Computed values

When a pair made of Hf-site Sc and Hf-site La (Sc_{Hf}–La_{Hf}) in ferroelectric orthorhombic hafnia is calculated with hybrid DFT (HSE06) (remark: the host may rearrange around La_Hf–Sc_Hf(0)), the metastable transition level ε(-/0) measured from the VBM is 1.50 eV and the metastable transition level ε(-/0) measured down from the CBM is 4.59 eV.